Calculated properties

Q: What does r²SCAN give for La₁₀Ga₃As₃ in P6̄2m, #189?
A: The average Bader charge of La is 1.10 e, the average Bader charge of Ga is -1.76 e and the average Bader charge of As is -1.79 e.